r2SCAN meta-GGA gives rock-salt LuS (Fm-3m, no. 225) (remark: not checked against measurements) a PDOS_Lu-s(E_F)/ΣPDOS(E_F) of 3 %, a Lu-p fraction of the projected DOS at the Fermi energy of 1 %, a Lu d contribution to the projected density of states at the Fermi level of 80 %, a PDOS_S-s(E_F)/ΣPDOS(E_F) of 1 %, a S-p fraction of the projected DOS at the Fermi energy of 9 % and a S d contribution to the projected density of states at the Fermi level of 5 %.
r2SCAN meta-GGA gives tetragonal Mo₅Si₃ (remark: not checked against measurements) a PDOS_Si-s(E_F)/ΣPDOS(E_F) of 1 %, a Si-p fraction of the projected DOS at the Fermi energy of 4 %, a Si d contribution to the projected density of states at the Fermi level of 2 %, a PDOS_Mo-s(E_F)/ΣPDOS(E_F) of 2 %, a Mo-p fraction of the projected DOS at the Fermi energy of 2 % and a Mo d contribution to the projected density of states at the Fermi level of 90 %.
r2SCAN meta-GGA predicts that LiRuGa2 (Fm-3m) (remark: not checked against measurements) has a PDOS_Li-s(E_F)/ΣPDOS(E_F) of 1 %, a Li-p fraction of the projected DOS at the Fermi energy of 1 %, a PDOS_Ru-s(E_F)/ΣPDOS(E_F) of 3 %, a Ru-p fraction of the projected DOS at the Fermi energy of 2 %, a Ru d contribution to the projected density of states at the Fermi level of 53 % and a PDOS_Ga-s(E_F)/ΣPDOS(E_F) of 5 %.
r2SCAN meta-GGA gives CrB-type YSi (Cmcm) (remark: not checked against measurements) a PDOS_Y-s(E_F)/ΣPDOS(E_F) of 2 %, an Y-p fraction of the projected DOS at the Fermi energy of 3 %, an Y d contribution to the projected density of states at the Fermi level of 77 %, a PDOS_Si-s(E_F)/ΣPDOS(E_F) of 1 %, a Si-p fraction of the projected DOS at the Fermi energy of 16 % and a Si d contribution to the projected density of states at the Fermi level of 2 %.